DFT results

- Nb2CS MAX phase, r2SCAN-relaxed structure: DFT-HSE06 product ρλ of resistivity and mean free path (constant mean free path, along a) 9.17 ×10⁻¹⁶ Ω m², product ρλ of resistivity and mean free path (constant mean free path, along c) 33.3 ×10⁻¹⁶ Ω m², product ρλ of resistivity and mean free path (constant mean free path, from the conductivity's mean over directions) 12.1 ×10⁻¹⁶ Ω m²
- LuNiGe3 (#65), structure optimized with r2SCAN, axes chosen so that b > a > c: LAK product ρλ of resistivity and mean free path (constant mean free path, along a) 15.4 ×10⁻¹⁶ Ω m², product ρλ of resistivity and mean free path (constant mean free path, along b) 56.7 ×10⁻¹⁶ Ω m², product ρλ of resistivity and mean free path (constant mean free path, along c) 16.3 ×10⁻¹⁶ Ω m², product ρλ of resistivity and mean free path (constant mean free path, from the conductivity's mean over directions) 20.9 ×10⁻¹⁶ Ω m²
- LuIrGe (#62), r2SCAN-relaxed structure, b < a < c: DFT-r2SCAN product ρλ of resistivity and mean free path (constant mean free path, along a) 44.7 ×10⁻¹⁶ Ω m², product ρλ of resistivity and mean free path (constant mean free path, along b) 27.7 ×10⁻¹⁶ Ω m², product ρλ of resistivity and mean free path (constant mean free path, along c) 33.1 ×10⁻¹⁶ Ω m², product ρλ of resistivity and mean free path (constant mean free path, from the conductivity's mean over directions) 33.8 ×10⁻¹⁶ Ω m²
- fluorite-type PtSn2 (#225), r2SCAN-relaxed structure: r2SCAN + SOC product ρλ of resistivity and mean free path (constant mean free path) 15.5 ×10⁻¹⁶ Ω m²
- CrB-type SrSi (#63), structure optimized with r2SCAN, axes chosen so that b > a > c: DFT-PBEsol product ρλ of resistivity and mean free path (constant mean free path, along a) 40.8 ×10⁻¹⁶ Ω m², product ρλ of resistivity and mean free path (constant mean free path, along b) 69.9 ×10⁻¹⁶ Ω m², product ρλ of resistivity and mean free path (constant mean free path, along c) 23.2 ×10⁻¹⁶ Ω m², product ρλ of resistivity and mean free path (constant mean free path, from the conductivity's mean over directions) 36.7 ×10⁻¹⁶ Ω m²
- SrPdGa3 (#63), structure optimized with r2SCAN, axes chosen so that b > a > c: DFT-r2SCAN product ρλ of resistivity and mean free path (constant mean free path, along a) 20.0 ×10⁻¹⁶ Ω m², product ρλ of resistivity and mean free path (constant mean free path, along b) 27.1 ×10⁻¹⁶ Ω m², product ρλ of resistivity and mean free path (constant mean free path, along c) 18.6 ×10⁻¹⁶ Ω m², product ρλ of resistivity and mean free path (constant mean free path, from the conductivity's mean over directions) 21.3 ×10⁻¹⁶ Ω m²
- La3ZrSb5 (#193), r2SCAN-relaxed structure: DFT-HSE06 (remark: without dispersion, so weakly bound layers or chains may lie too far apart) product ρλ of resistivity and mean free path (constant mean free path, along a) 57.8 ×10⁻¹⁶ Ω m², product ρλ of resistivity and mean free path (constant mean free path, along c) 19.3 ×10⁻¹⁶ Ω m², product ρλ of resistivity and mean free path (constant mean free path, from the conductivity's mean over directions) 34.7 ×10⁻¹⁶ Ω m²
- AuBe5 (#216), r2SCAN-relaxed structure: DFT-r2SCAN product ρλ of resistivity and mean free path (constant mean free path) 13.3 ×10⁻¹⁶ Ω m²
- Lu5Ir2 (C2/c), r2SCAN structure, axes b < c < a: r2SCAN + SOC product ρλ of resistivity and mean free path (constant mean free path, from the conductivity's mean over directions) 43.3 ×10⁻¹⁶ Ω m²
- NiZnSb (F-43m): r2SCAN + SOC (remark: not checked against measurements) product ρλ of resistivity and mean free path (constant mean free path) 10.0 ×10⁻¹⁶ Ω m²
- La2Te5 (#63), structure optimized with r2SCAN, axes chosen so that b > c > a: DFT-r2SCAN (remark: without dispersion, so weakly bound layers or chains may lie too far apart) product ρλ of resistivity and mean free path (constant mean free path, along a) 16.6 ×10⁻¹⁶ Ω m², product ρλ of resistivity and mean free path (constant mean free path, along b) 117000 ×10⁻¹⁶ Ω m², product ρλ of resistivity and mean free path (constant mean free path, along c) 16.6 ×10⁻¹⁶ Ω m², product ρλ of resistivity and mean free path (constant mean free path, from the conductivity's mean over directions) 25.0 ×10⁻¹⁶ Ω m²
- Laves phase Mg2Cu3Si, r2SCAN-relaxed structure: DFT-HSE06 product ρλ of resistivity and mean free path (constant mean free path, along a) 21.2 ×10⁻¹⁶ Ω m², product ρλ of resistivity and mean free path (constant mean free path, along c) 9.49 ×10⁻¹⁶ Ω m², product ρλ of resistivity and mean free path (constant mean free path, from the conductivity's mean over directions) 15.0 ×10⁻¹⁶ Ω m²
- Al3Ir (P63/mmc): r2SCAN + SOC (remark: not checked against measurements; the lattice has imaginary phonons at 295 K in one or more functionals) product ρλ of resistivity and mean free path (constant mean free path, along a) 35.6 ×10⁻¹⁶ Ω m², product ρλ of resistivity and mean free path (constant mean free path, along c) 19.9 ×10⁻¹⁶ Ω m², product ρλ of resistivity and mean free path (constant mean free path, averaged over directions) 28.2 ×10⁻¹⁶ Ω m²
- Ru9Zn7Sb8 (#225), r2SCAN-relaxed structure: r2SCAN + SOC product ρλ of resistivity and mean free path (constant mean free path) 39.6 ×10⁻¹⁶ Ω m²
- BaOs4Sb12 (#204), r2SCAN-relaxed structure: LAK product ρλ of resistivity and mean free path (constant mean free path) 33.1 ×10⁻¹⁶ Ω m²
- Mg2Ir5GeB2 (#127), r2SCAN-relaxed structure: DFT-r2SCAN product ρλ of resistivity and mean free path (constant mean free path, along a) 37.3 ×10⁻¹⁶ Ω m², product ρλ of resistivity and mean free path (constant mean free path, along c) 17.1 ×10⁻¹⁶ Ω m², product ρλ of resistivity and mean free path (constant mean free path, from the conductivity's mean over directions) 26.8 ×10⁻¹⁶ Ω m²
- ScNi2Si2 (#139): RPBE (remark: not checked against measurements) product ρλ of resistivity and mean free path (constant mean free path, along a) 11.8 ×10⁻¹⁶ Ω m², product ρλ of resistivity and mean free path (constant mean free path, along c) 6.69 ×10⁻¹⁶ Ω m², product ρλ of resistivity and mean free path (constant mean free path, averaged over directions) 9.40 ×10⁻¹⁶ Ω m²
- ScNiGa2 (#63), structure optimized with r2SCAN, axes chosen so that b > c > a: DFT-HSE06 product ρλ of resistivity and mean free path (constant mean free path, along a) 11.4 ×10⁻¹⁶ Ω m², product ρλ of resistivity and mean free path (constant mean free path, along b) 17.8 ×10⁻¹⁶ Ω m², product ρλ of resistivity and mean free path (constant mean free path, along c) 18.7 ×10⁻¹⁶ Ω m², product ρλ of resistivity and mean free path (constant mean free path, from the conductivity's mean over directions) 15.2 ×10⁻¹⁶ Ω m²
- Pt5ZnAs (P4/mmm), r2SCAN structure: DFT-HSE06 product ρλ of resistivity and mean free path (constant mean free path, along a) 15.1 ×10⁻¹⁶ Ω m², product ρλ of resistivity and mean free path (constant mean free path, along c) 16.6 ×10⁻¹⁶ Ω m², product ρλ of resistivity and mean free path (constant mean free path, from the conductivity's mean over directions) 15.5 ×10⁻¹⁶ Ω m²
- vulcanite CuTe, r2SCAN-relaxed structure, a < b < c: r2SCAN + SOC (remark: without dispersion, so weakly bound layers or chains may lie too far apart; the lattice has imaginary phonons at 295 K in one or more functionals) product ρλ of resistivity and mean free path (constant mean free path, along a) 9.46 ×10⁻¹⁶ Ω m², product ρλ of resistivity and mean free path (constant mean free path, along b) 13.7 ×10⁻¹⁶ Ω m², product ρλ of resistivity and mean free path (constant mean free path, along c) 586 ×10⁻¹⁶ Ω m², product ρλ of resistivity and mean free path (constant mean free path, from the conductivity's mean over directions) 16.6 ×10⁻¹⁶ Ω m²
- NiAsSe (#198), r2SCAN-relaxed structure: DFT-PBEsol product ρλ of resistivity and mean free path (constant mean free path) 15.9 ×10⁻¹⁶ Ω m²
- TiS (#187), r2SCAN-relaxed structure: DFT-PBEsol product ρλ of resistivity and mean free path (constant mean free path, along a) 89.2 ×10⁻¹⁶ Ω m², product ρλ of resistivity and mean free path (constant mean free path, along c) 70.6 ×10⁻¹⁶ Ω m², product ρλ of resistivity and mean free path (constant mean free path, from the conductivity's mean over directions) 82.0 ×10⁻¹⁶ Ω m²
- LaIr2B2C (#139), r2SCAN-relaxed structure: r2SCAN + SOC product ρλ of resistivity and mean free path (constant mean free path, along a) 11.6 ×10⁻¹⁶ Ω m², product ρλ of resistivity and mean free path (constant mean free path, along c) 20.3 ×10⁻¹⁶ Ω m², product ρλ of resistivity and mean free path (constant mean free path, from the conductivity's mean over directions) 13.5 ×10⁻¹⁶ Ω m²
- Nb2InC MAX phase (P63/mmc), r2SCAN structure: DFT-HSE06 product ρλ of resistivity and mean free path (constant mean free path, along a) 12.9 ×10⁻¹⁶ Ω m², product ρλ of resistivity and mean free path (constant mean free path, along c) 21.8 ×10⁻¹⁶ Ω m², product ρλ of resistivity and mean free path (constant mean free path, from the conductivity's mean over directions) 14.9 ×10⁻¹⁶ Ω m²
- HfAuGa (#187), r2SCAN-relaxed structure: DFT-PBEsol product ρλ of resistivity and mean free path (constant mean free path, along a) 34.7 ×10⁻¹⁶ Ω m², product ρλ of resistivity and mean free path (constant mean free path, along c) 31.2 ×10⁻¹⁶ Ω m², product ρλ of resistivity and mean free path (constant mean free path, from the conductivity's mean over directions) 33.4 ×10⁻¹⁶ Ω m²
- Li9Al4 (#12), r²SCAN geometry, b < c < a setting: DFT-PBEsol product ρλ of resistivity and mean free path (constant mean free path, from the conductivity's mean over directions) 20.9 ×10⁻¹⁶ Ω m²
- CsCl-type LaTl (#221), r2SCAN-relaxed structure: r2SCAN + SOC product ρλ of resistivity and mean free path (constant mean free path) 26.7 ×10⁻¹⁶ Ω m²
- Chevrel-phase TlMo6Se8, r2SCAN-relaxed structure: DFT-HSE06 product ρλ of resistivity and mean free path (constant mean free path, along a) 50.7 ×10⁻¹⁶ Ω m², product ρλ of resistivity and mean free path (constant mean free path, along c) 53.2 ×10⁻¹⁶ Ω m², product ρλ of resistivity and mean free path (constant mean free path, from the conductivity's mean over directions) 51.5 ×10⁻¹⁶ Ω m²
- Nb3Au2 (#139), r2SCAN-relaxed structure: DFT-PBEsol product ρλ of resistivity and mean free path (constant mean free path, along a) 10.5 ×10⁻¹⁶ Ω m², product ρλ of resistivity and mean free path (constant mean free path, along c) 16.8 ×10⁻¹⁶ Ω m², product ρλ of resistivity and mean free path (constant mean free path, from the conductivity's mean over directions) 12.0 ×10⁻¹⁶ Ω m²
- ScOs2 (#194), r2SCAN-relaxed structure: DFT-PBEsol product ρλ of resistivity and mean free path (constant mean free path, along a) 16.8 ×10⁻¹⁶ Ω m², product ρλ of resistivity and mean free path (constant mean free path, along c) 5.98 ×10⁻¹⁶ Ω m², product ρλ of resistivity and mean free path (constant mean free path, from the conductivity's mean over directions) 10.5 ×10⁻¹⁶ Ω m²
- Ni2Ga3 (#164): RPBE (remark: not checked against measurements) product ρλ of resistivity and mean free path (constant mean free path, along a) 12.0 ×10⁻¹⁶ Ω m², product ρλ of resistivity and mean free path (constant mean free path, along c) 19.2 ×10⁻¹⁶ Ω m², product ρλ of resistivity and mean free path (constant mean free path, averaged over directions) 13.7 ×10⁻¹⁶ Ω m²
- YAuSn (#186), r2SCAN-relaxed structure: DFT-r2SCAN product ρλ of resistivity and mean free path (constant mean free path, along a) 97.0 ×10⁻¹⁶ Ω m², product ρλ of resistivity and mean free path (constant mean free path, along c) 186 ×10⁻¹⁶ Ω m², product ρλ of resistivity and mean free path (constant mean free path, from the conductivity's mean over directions) 115 ×10⁻¹⁶ Ω m²